First-principles data

crystal; case; functional; remark; indium-115 quadrupolar coupling C_Q [MHz]
InGaZnO4 (amorphous, quench rate = 3 K/ps); In atom (bonded to 6 O at 2.05 to 2.43 Å) (the higher in coupling of 2 such), quenched, defect-free, sample ID 4; LAK on r²SCAN geometries; "such values missed their lab check, which had only other elements; a learned potential made the glass"; 304